Simulation summary

We ran DFT-r2SCAN on delta-Al3Ni2 (pressure: 4 GPa) and found that its calculated band gap Eg is 0.0 eV.
In experiments on YCuO2 (phase not stated), the optical gap is 3.5 eV. When delafossite YCuO2 in R-3m is calculated with HSEsol, the calculated band gap Eg is 3.9 eV.
In experiments on unstrained CaS (NaCl type, Fm-3m), the band gap is 4.43 eV (single crystal, 2 K, indirect, X conduction band to Γ valence band). When rock-salt CaS (uniaxial strain ∥ [001]: +2%) is calculated with PBEsol+D3, the calculated band gap Eg is 2.3 eV.
Experiment gives unstrained AlAs (F-43m) a band gap of 2.16 eV (298 K). When zinc-blende AlAs (+1% equibiaxial strain in (111)) is calculated with DFT-PBEsol, the calculated band gap Eg is 1.3 eV.